formula	symmetry	case	functional	remark	result
amorphous oxide with a metal composition of In:Ga:Zn = 3:2:1	-	Ga atom (bonded to 4 O; 3.68 Å from the defect) at an O vacancy (charge 0; the missing O was bonded to 1 In, 1 Ga and 2 Zn; nearest metals In at 1.7 Å, Zn at 1.9 Å, Zn at 2.2 Å, Ga at 2.6 Å and In at 3.6 Å)	HSE06 on r2SCAN geometries	such values missed their lab check; a learned potential made the glass; includes a lasting rearrangement of the glass	gallium-71 quadrupolar coupling C_Q 5.4 MHz
cubic Mg3CdTe4	P-43m	Bi substitutional on Cd, atomically ordered alloy, growth limit most favourable to defect formation, bismuth and cadmium chemical potentials of 0 and -0.59 eV, respectively, measured from the elements	r2SCAN+rVV10 with HSE06 band edges	not checked against measurements	formation energy at the VBM for charge state +2 -0.27 eV; formation energy at the VBM for charge state +1 -0.35 eV; formation energy at the VBM for charge state 0 1.50 eV; formation energy at the VBM for charge state -1 3.82 eV; formation energy at the VBM for charge state -2 6.92 eV; formation energy at the VBM for charge state -3 10.22 eV
amorphous In-Ga-Zn oxide (In:Ga:Zn = 2:1:3)	-	Zn atom (bonded to 4 O; 3.91 Å from the defect) at interstitial H (charge -1; as H on metal; nearest metals Zn at 1.7 Å, Zn at 1.9 Å, Zn at 2.5 Å, Zn at 2.8 Å and Zn at 3.1 Å)	r²SCAN	such values missed their lab check; a learned potential made the glass; usually not the lowest form at this charge; includes a lasting rearrangement of the glass	⁶⁷Zn quadrupole coupling constant (C_Q) 19.8 MHz; EFG tensor asymmetry 0.58
polar-oriented GaN with Si3N4 overlayers	-	Ga atom (bonded to 3 N at 1.94 to 1.97 Å; 1.9 Å from the defect's centre; 4.0 Å into the GaN from the interface at the N face (000-1) of GaN) at an N vacancy (charge +1; 3.3 Å into the GaN from the interface at the N face (000-1) of GaN) in a stack	HSE	one small model of the interface	ground-state IAO charge of Ga 0.62 e
bilayer of BiTeI (Te-Bi-I from the bottom) in AbC AcB stacking	-	stacking sequence read from the bottom up, capital letters denote anions	LDA	not checked against measurements	valence band maximum with respect to the top-surface vacuum level -5.928 eV; conduction-band minimum (CBM) measured from the upper-surface vacuum level -4.742 eV
cubic ZnS (F-43m) doped with Al on 1.56% of the Zn sites (4.0×10²⁰ cm⁻³)	-	neutral dopants in a periodic supercell, undoped r2SCAN lattice parameters, without SOC	TASK on r2SCAN geometries	not checked against measurements	no. of mobile electrons per dopant atom 1
reaction Mo((CH3)3CN)2Cl2* → Mo((CH3)3CN)2Cl* + Cl* on Mo(110) precovered with 3.4 C2H5 per nm²	-	1.75 nm² surface supercell	rev-vdW-DF2	this method missed its lab check on clean surfaces' barriers; it may split as it lands; the saddle has no imaginary mode on a rigid slab	intrinsic activation energy of the surface step, from the adsorbed reactant 0.09 eV
hydroxylated monoclinic HfO2(-111), with 2.3 terminal OH and 2.3 bridging OH per nm²	-	C atom (in C4H13HfN2O; bonded to 3 H and N; one of 4 alike) of the adsorbed product of the step O-Hf(NMe2)3* + H2O → O-Hf(NMe2)2(OH)* + HNMe2 (earlier: Hf(NMe2)4 binds at O-H and loses NMe2 as HNMe2), coverage 0.76 per nm²	r2SCAN ΔSCF on r2SCAN+rVV10 geometries	not checked against measurements; the product may have lower forms	core-level C 1s binding-energy shift relative to C bonded to 3 H and N in gaseous Hf(NMe2)4, a mean over 8 such atoms -0.63 eV; initial-state C 1s chemical shift relative to C bonded to 3 H and N in gaseous Hf(NMe2)4, averaged over 8 such sites 0.59 eV; ΔEFS(C 1s) vs. ⟨C(3 H, N)⟩ over 8 atoms in Hf(NMe2)4(g) -1.22 eV
TiCl3 adsorbed on Al-terminated Al3Ti(110) precovered with 10.7 C per nm²	-	1.4 nm² surface supercell	optB88-vdW//rev-vdW-DF2	the same calculation in rev-vdW-DF2 missed its lab check on clean surfaces; the surface itself rearranges; a ligand has nearly left the adsorbed molecule; the layer has a lower arrangement that the search missed; may include a further rebuilding of the surface	binding energy to the surface (negative if bound) -4.43 eV
Si dangling-bond defect of the Si_2O≡Si type near the interface of HfSiO4 on Si(001)	-	0.6 Å into the Si from interface 2, the lower (001) face of Si against HfSiO4, total charge 0, reaction: Si-F + H2O → Si-OH + HF	RPBE	one path at one site in one model; not checked against measurements	Ea (forward) 1.71 eV; Ea,rev 0.96 eV; reaction energy, ΔE 0.76 eV
freestanding (10-10)-oriented film of wurtzite AlN (P63mc, 6 cation layers thick)	-	3×2 lateral cell (92 Å²), no adsorbates, 1 substitutional Lu at Al sites, dopants in the subsurface cation layer	one-shot HSE06 on r2SCAN+rVV10 orbitals and geometries	not checked against measurements	solution energy (taking up rock-salt LuN and giving off wurtzite AlN) 1.461 eV per Lu
α-cristobalite SiO2(101) with a single-silanol surface concentration of 4.9 × 10¹⁴ cm⁻²	-	reaction O-Hf(OiPr)3* → O-HfH(OiPr)2* + Me2C=O (β-hydride elimination; following O-H* + Hf(OiPr)4 → O-Hf(OiPr)3* + iPrOH; the grafted Hf is bonded to one O and one OH of the surface), 1.63 nm² surface cell	transition-state theory on r2SCAN+rVV10	not checked against measurements; the products lie above the transition state	log10 of the first-order rate constant for barrier crossing in 1/s at 100 °C -7.5; log10 of the first-order rate constant for barrier crossing in 1/s at 200 °C -3.1; log10 of the first-order rate constant for barrier crossing in 1/s at 300 °C -0.3; log10 of the first-order rate constant for barrier crossing in 1/s at 400 °C 1.8
BN	F-43m	C on B's site next to a vacancy of B, charge +1, spin 3/2, about Cs symmetry, nucleus: C with 4 N at 1.45 to 1.52 Å, part of the defect, 4.08 Å from the atom with the most spin	r2SCAN on HSE06 geometries	in a test radical the isotropic part was over 25% off the all-electron value	carbon-13 contact hyperfine coupling -5.69 MHz; dipolar part of the ¹³C hyperfine interaction, (A∥ − A_iso)/2 0.61 MHz
single Zr atom on free-standing ML h-BN with an N-rich 5-7 tilt grain boundary (N-N bonds, misorientation 21.8°)	-	-	HSE06+rVV10 on r2SCAN+rVV10 geometries	the same calculation in r2SCAN+rVV10 missed its lab check; the highest hop lies on one face, not in the crossing	saddle-point energy for permeation relative to the free atom -0.45 eV; saddle-point energy for permeation through the sheet, relative to an adatom on the pristine sheet 0.66 eV
NbB2	P6/mmm	Mo migration by the interstitial mechanism	r²SCAN	not checked against measurements; the ideal crystal is unstable in this method	migration energy in the (001) plane 2.26 eV; Em (3D) 2.45 eV; transition-state solution energy of Mo, highest saddle, vs. elemental bulk Mo 11.91 eV; ΔE (true interstitial − most stable form, on a host atom's site) 1.72 eV; interstitial migration energy Em along a path that never takes a substitutional site 0.54 eV
wurtzite AlN	P6_3mc	Al vacancy defect neighboring a Hf substitutional on Al, charge -1, spin 1/2, about C1 symmetry, nucleus: Al with 4 N at 1.87 to 1.89 Å, 1.89 Å from the atom with the most spin	HSE	the sign means little, as η is near 1	aluminum-27 nuclear quadrupole coupling eQV_zz/h -4.37 MHz; asymmetry parameter of the electric-field-gradient (EFG) tensor 0.95
amorphous In-Ga-Zn oxide (In:Ga:Zn = 2:1:1)	-	O atom (bonded to 1 In, 1 Ga and 2 Zn; 3.17 Å from the defect) at an O vacancy holding one H (charge +1; as H on metal; the missing O was bonded to 1 In and 2 Ga; nearest metals Ga at 1.7 Å, Ga at 2.2 Å, In at 2.3 Å, In at 3.0 Å and Zn at 3.4 Å)	r²SCAN	not checked against measurements; a learned potential made the glass; without the cell's charged background, about 0.2 eV higher per unit of positive charge; with the core hole its sign may differ	initial-state O 1s binding energy relative to the average for oxygen in the defect-free film 0.31 eV; initial-state O 1s core-level shift (CLS) from the same atom's binding energy in the pristine structure 0.12 eV
α-Ga2O3	-	Re substitutional on Ga, chemical potentials referenced to the elemental phases	rev-vdW-DF2 with HSE06 band edges	not checked against measurements	defect formation energy E^f for a mid-gap Fermi level 1.99 eV; preferred defect charge q with the electron chemical potential at mid-gap 2 e
amorphous indium-zinc oxide (1:1 In:Zn)	-	O atom (bonded to 2 In and 2 Zn; 3.18 Å from the defect) at interstitial H (charge -1; as H on metal; nearest metals Zn at 1.6 Å, Zn at 1.7 Å, In at 3.3 Å, Zn at 3.5 Å and In at 3.6 Å)	HSE06 on r2SCAN geometries	such values missed their lab check; a learned potential made the glass; usually not the lowest form at this charge	¹⁷O quadrupole coupling C_Q (eQV_zz/h) 1.36 MHz
product complex of the gas-phase protolysis Pt(CH3)3Cp + N2H4 → Pt(NH2NH)(CH3)3 + CpH	-	total electron spin 0	ωB97X-D3(BJ)	-	H-C bond distance (bond that forms during the reaction) 1.10 Å; MBO of the H–C bond that forms in the reaction 0.90
reaction NiCp2* → Ni(Cp)* + (Cp)* on Ni/Si-terminated NiSi(111) precovered with 1.3 (Cp) per nm²	-	1.54 nm² surface supercell	r2SCAN+rVV10//rev-vdW-DF2	the same calculation in rev-vdW-DF2 missed its lab check on clean surfaces' barriers; the saddle is mainly another motion than the bond's breaking; the clean surface's value is doubtful	transition-state energy relative to that on the clean surface, both referenced to the gas phase 0.01 eV
Hf0.75Zr0.25O2 in the tetragonal P42/nmc structure with La replacing 6.25% of the cations, charge-balanced by vacancies on 1.56% of the O sites	-	zero external stress, random alloy modelled by one Hf23Zr7La2O63 SQS	HSE06 on r2SCAN+rVV10 geometries	the same calculation in r2SCAN+rVV10 missed its lab check; the tetragonal cell is distorted, and is tetragonal only on average	total energy relative to the ferroelectric orthorhombic phase (Pca21) 26.5 meV per formula unit
amorphous Al2O3 with 7.2 OH per nm²	-	O atom (bonded to C and Hf; O-C 1.40 Å, O-Hf 1.93 Å) of intact adsorbed Hf(OiPr)4, coverage 0.45 per nm²	PBEsol ΔSCF on r2SCAN+rVV10 geometries	not checked against measurements; one small patch, and a learned potential made the glass; the surface is metastable, as it has a lower form	core-level O 1s binding-energy shift (relative to O bonded to C and Hf in gaseous Hf(OiPr)4) -0.50 eV
SiHCl3(ads) → SiHCl2(ads) + Cl(ads) over Cp-precovered (1.9 per nm²) Co/Si-terminated CoSi(100)	-	1.56 nm² surface supercell	RPBE//rev-vdW-DF2	not checked against measurements	reaction energy at infinite separation of the adsorbed species -0.88 eV
cubic In2O3	-	Mo substitutional on In neighboring an Al substitutional on In, charge +2, spin 1/2, on the In site with 6 O at a mean 2.18 Å and the In site with 6 O at a mean 2.19 Å, about C1 symmetry, nucleus: Mo with 6 O at 1.81 to 2.24 Å, part of the defect and with the most spin	r2SCAN on HSE06 geometries	not checked against measurements	molybdenum-95 NQCC -2.09 MHz
reaction [Fe(C2H3O2)2(H2O)4]⁺ + C2H3O2⁻ ⇌ [Fe(C2H3O2)3(H2O)3] + H2O in water	-	ligand, in any protonation state: acetate	ωB97M-V/SMD//B3LYP-D4 with no outer waters	this method missed its lab check; the method's mean absolute error on like measurements is 9.3 log units	log10 K_assoc at T = 25 °C 9.8; standard Gibbs free energy of reaction at 25 °C -56.1 kJ/mol
Sb diffusion along the Σ5 (310)[001] symmetric tilt grain boundary in fcc Rh	-	-	RPBE	the same calculation in r2SCAN missed its lab check	segregation energy referenced to the solute's lowest-energy site in bulk Rh (negative values favor segregation) -0.63 eV
the reaction AlI3* → AlI2* + I* on Al/Sc-terminated Al3Sc(111) precovered with 16.4 Al per nm²	-	1.16 nm² cell	harmonic transition-state theory on optB88-vdW//rev-vdW-DF2	the same calculation in rev-vdW-DF2 missed its lab check on clean surfaces' barriers; the surface itself rearranges; counts from the reactant's rearranged layer; may be too fast, as any rise to the separated fragments isn't counted	log10 of the fraction of gas-phase collisions with the surface that lead to reaction at 300 °C 0.0
one Cl atom on free-standing graphene with a divacancy	-	-	HSE06-D3(BJ) on r2SCAN+rVV10 geometries	r2SCAN+rVV10 missed the one such barrier measured; bonds of the sheet break open; partly strain, at r2SCAN+rVV10's lattice constant	penetration barrier through the sheet from the landing site 1.28 eV; saddle-point energy for passage through the sheet relative to the isolated atom -0.05 eV; transition-state energy for passing through the sheet, relative to ½ Cl2 1.27 eV; saddle-point energy for passage through the sheet, relative to the pristine-sheet adatom 0.63 eV
V_O near the SiO2/Al0.25Ga0.75N interface on the polar faces of Al0.25Ga0.75N	-	a-SiO2, 3.6 Å from interface 1 on metal-polar Al0.25Ga0.75N(0001), site with 2 Si neighbours	HISS	one site in one model; the same calculation in HSE06 missed its lab check	effective Hubbard correlation energy U of the defect at charge +1 0.87 eV
surface reaction Nb(CH3)3Cl2(a) → Nb(CH3)2Cl2(a) + CH3(a) on Si-terminated NbSi2(10-12) with I preadsorbed at 5.2 atoms nm⁻²	-	1.53 nm² surface supercell	rev-vdW-DF2	this method missed its lab check on clean surfaces' barriers; the layer rearranges into a higher form than its reference, and a lower one may exist	intrinsic activation energy of the surface step, from the adsorbed reactant 2.25 eV; apparent activation barrier, referenced to the gas-phase reactant 1.60 eV
cubic Y2O3	Ia-3	Ti on Y's site, on the Y site with 6 O neighbours at a mean 2.28 Å, net spin 1 μB at charge +2 and 0 μB at charge +1, in a metastable form at charge +1	HSE06 + one-dimensional multiphonon theory	the host also self-traps holes; such values missed their lab check badly, and real capture can be far faster	hole trapping cross-section at 300 K, direct multiphonon mechanism, trap charge +1 before capture 1.7e-21 cm²; hole trapping cross-section at 150 K, direct multiphonon mechanism, trap charge +1 before capture 3.6e-24 cm²; hole trapping cross-section at 450 K, direct multiphonon mechanism, trap charge +1 before capture 2.8e-20 cm²; direct multiphonon rate coefficient for hole capture at T = 300 K into the defect with initial charge q = +1 1.2e-14 cm³/s; Ea(σp) near 300 K, q = +1 before capture 0.20 eV